ordered Ta<sub>0.375</sub>Nb<sub>0.625</sub>N [No. 6], at p = 8 GPa / DFT-r2SCAN / mean density of states in a window of roughly ±0.4 eV centred on E<sub>F</sub>: 0.165 states/eV per atom
RuCo2PdSi8 [P4/mmm], at 8 GPa / DFT-PBEsol / mean density of states in a window of roughly ±0.4 eV centred on E<sub>F</sub>: 0.308 states/eV per atom
La2Ta2O9 [C2/m] / DFT-PBEsol (remark: doubtful) / mean density of states in a window of roughly ±0.4 eV centred on E<sub>F</sub>: 0.117 states/eV per atom
InCuO [Cmme], at 15 GPa / DFT-PBEsol / mean density of states in a window of roughly ±0.4 eV centred on E<sub>F</sub>: 0.240 states/eV per atom
B2NAs [Pm], +1.5% shear strain between [001] and [010] / r²SCAN+D4 / mean density of states in a window of roughly ±0.4 eV centred on E<sub>F</sub>: 0.111 states/eV per atom
HfTi<sub>3</sub>Ge<sub>2</sub>Si<sub>6</sub> [No. 3] / DFT (LDA) / mean density of states in a window of roughly ±0.4 eV centred on E<sub>F</sub>: 0.367 states/eV per atom
NbW<sub>3</sub>S<sub>7</sub>Se [No. 6], ε<sub>biax</sub> = +2% in the (001) plane, all other strains zero / GFN1-xTB (tight binding) (remark: doubtful: the average over energy may be far from the value at the Fermi level itself, and can even change the other way) / mean density of states in a window of roughly ±0.4 eV centred on E<sub>F</sub>: 0.335 states/eV per atom
Cr<sub>3</sub>O [No. 163], +1.2% axial strain in the [0001] direction / DFT-PBE / mean density of states in a window of roughly ±0.4 eV centred on E<sub>F</sub>: 1.141 states/eV per atom
W3MoSi8 [Cmmm] / DFT-PBE (remark: doubtful: the average over energy may be far from the value at the Fermi level itself, and can even change the other way) / mean density of states in a window of roughly ±0.4 eV centred on E<sub>F</sub>: 0.130 states/eV per atom
cubic iron(II,III) oxide / DFT-r2SCAN (remark: not the ground state) / mean density of states in a window of roughly ±0.4 eV centred on E<sub>F</sub>: 0.433 states/eV per atom / spin polarisation near the Fermi level: -99.78 % / largest on-site spin moment: 3.841 μ_B [measured: ordered moment = 3.82 μB (single crystal, for Fe, 298 K, A (tetrahedral) site, 1.2% Ti, room temperature uncertain)]
HfTiTaN<sub>3</sub> [No. 164], P-3m1 configuration, 33% heteroatomic pairs / DFT-r2SCAN / mean density of states in a window of roughly ±0.4 eV centred on E<sub>F</sub>: 0.383 states/eV per atom / energy relative to the P3m1 ordering: 0.439 meV/atom
NaMo6Se8 [R-3], +2% biaxial strain in the (10-10) plane / GFN1-xTB (tight binding) / mean density of states in a window of roughly ±0.4 eV centred on E<sub>F</sub>: 0.909 states/eV per atom / elastic strain energy: 5.088 meV/atom / average in-plane normal stress (+ tensile, − compressive): 1.921 GPa
SnFeGe [Ima2], spins alternating (001) planes / DFT-PBE / mean density of states in a window of roughly ±0.4 eV centred on E<sub>F</sub>: 0.433 states/eV per atom / largest on-site spin moment: 1.624 μ_B
Mg<sub>6</sub>CuS<sub>7</sub> [No. 166] / DFT-PBE (remark: doubtful) / mean density of states in a window of roughly ±0.4 eV centred on E<sub>F</sub>: 0.229 states/eV per atom / spin polarisation near the Fermi level: -30.77 %
BaMg<sub>14</sub>Ga [No. 38], (010) plane strained biaxially by +0.5% / DFT (LDA) / mean density of states in a window of roughly ±0.4 eV centred on E<sub>F</sub>: 0.481 states/eV per atom / elastic strain energy: 0.268 meV/atom / average in-plane normal stress (+ tensile, − compressive): 0.266 GPa
Ga<sub>3</sub>Al<sub>3</sub>Bi<sub>2</sub>N<sub>4</sub> [No. 8] / DFT-PBEsol / mean density of states in a window of roughly ±0.4 eV centred on E<sub>F</sub>: 0.101 states/eV per atom